* BaBeP [P$\bar{6}$m2], wavelength: 800, thickness: 10: PBEsol, for the best-conducting or the mean polarisation lowest plasmon energy ħω_p (highest-conductivity or averaged polarization) 11.30 eV
* HfO(SO4) [Cmcm], element: O: DFT (r2SCAN) average screening-induced shift of the oxygen 1s level 2.81 eV